{"formula": "GeSc2Te4", "case": "sheet, +0.8% uniaxial strain along a shortest lattice vector", "xc": "PBEsol", "remark": "doubtful", "electron effective mass [m_0]": 1.41}
{"formula": "Al3InMg2O8", "sg": "No. 166", "xc": "PBEsol", "electron effective mass [m_0]": 0.34}
{"formula": "AsLiN4NaP", "sg": "No. 82", "xc": "LAK", "electron effective mass [m_0]": 0.54}
{"formula": "Ag2PbO2", "sg": "C2/c", "case": "+3% biaxial strain in the (001) plane", "xc": "vdW-DF-cx", "electron effective mass [m_0]": 0.45}
{"formula": "NaNbSe2", "sg": "P63/mmc", "xc": "PBE", "electron effective mass [m_0]": 0.51}
{"formula": "O6SnSrTi2", "sg": "No. 123", "case": "at p = 2 GPa", "xc": "PBE", "electron effective mass [m_0]": 0.61}
{"formula": "α-MgO4S", "xc": "PBEsol", "electron effective mass [m_0]": 0.50}
{"formula": "AlAs4Ga4P", "sg": "No. 8", "case": "biaxial ε∥ = +0.75%, (001) plane", "xc": "PBE", "electron effective mass [m_0]": 0.07}
{"formula": "N5Ta3", "sg": "No. 44", "case": "biaxial ε∥ = +3%, (001) plane", "xc": "GLLB-SC", "remark": "doubtful", "electron effective mass [m_0]": 1.75}
{"formula": "AlAs2Ga2P", "sg": "No. 44", "case": "biaxial ε∥ = -0.5%, (001) plane", "xc": "RPBE", "electron effective mass [m_0]": 0.07}
{"formula": "CaGeMoO6", "sg": "No. 149", "xc": "rVV10", "electron effective mass [m_0]": 0.75}
{"formula": "GaS", "sg": "No. 166", "case": "biaxial ε∥ = +1.2%, (0001) plane", "xc": "PBE+D3(BJ)", "electron effective mass [m_0]": 0.18}
{"formula": "Ba2O6PbZr", "sg": "No. 123", "case": "biaxial ε∥ = +0.5%, (110) plane", "xc": "PBEsol", "electron effective mass [m_0]": 0.29}
{"formula": "Al2GaN4Sc", "sg": "No. 6", "case": "biaxial ε∥ = -0.8%, (001) plane", "xc": "PBE", "electron effective mass [m_0]": 0.31}
{"formula": "InGaAlP3", "sg": "P3m1", "xc": "revPBE", "electron effective mass [m_0]": 0.13}
{"formula": "GeO6Si2", "sg": "No. 5", "case": "biaxial ε∥ = -1%, (001) plane", "xc": "PBE+D3(BJ)", "electron effective mass [m_0]": 0.64}
{"formula": "GaAlN2", "sg": "Pmc21", "case": "-2% uniaxial strain along [010]", "xc": "PBE", "electron effective mass [m_0]": 0.24}
{"formula": "NbO6TiV", "sg": "No. 8", "xc": "r2SCAN", "electron effective mass [m_0]": 2.15}
{"formula": "Mg2ZrO4", "sg": "Imma", "case": "+1% uniaxial strain along [010]", "xc": "PBE", "electron effective mass [m_0]": 1.23}
{"formula": "AgCs2CuO2", "sg": "No. 12", "xc": "PBE", "electron effective mass [m_0]": 1.06}
{"formula": "GaInSe2", "case": "ultrathin sheet, both in-plane lattice constants changed by -0.75%", "xc": "PBE", "electron effective mass [m_0]": 0.16}
{"formula": "AsCaISr", "sg": "No. 25", "xc": "LAK", "electron effective mass [m_0]": 0.32}
{"formula": "Mg5S3Se2", "sg": "No. 160", "xc": "PBEsol+D3", "electron effective mass [m_0]": 0.22}
{"formula": "Ge5N8Si", "sg": "No. 82", "case": "biaxial ε∥ = -1%, (001) plane", "xc": "PBE", "electron effective mass [m_0]": 0.24}